| crystal | system | theory | remark | C_Q(¹⁷O) [MHz] | η_Q |
|---|---|---|---|---|---|
| a-GaZnO (Ga:Zn = 2:1) | O atom (bonded to 1 Ga and 2 Zn at 1.83 to 1.94 Å), quenched structure 8, no defects | r²SCAN | such values missed their lab check; a learned potential made the glass | 4.06 | 0.63 |